DFT results

formula & space group & case & measured & theory & result \\
\hline
CMoNTi & P6̄, hexagonal & fixed ZrMoCN cell & - & PBEsol & near-Fermi-level density of states (DOS, window half-width ≈ 0.4 eV) 0.477 states/eV per atom \\
O₂Si & C222₁, orthorhombic & +3% uniaxial deformation along [001] & unstrained O2Si (amorphous, fused silica): refractive index = 1.45 (visible); unstrained O2Si (α-quartz, P3121): electronic permittivity = 2.4 & PBEsol & wavenumber of the lowest-lying optical phonon at the Brillouin zone centre (negative if imaginary) -26.03 1/cm; orientationally averaged electronic relative permittivity ε_r,∞ 2.192; long-wavelength refractive index n_∞ averaged over polarisation directions 1.481 \\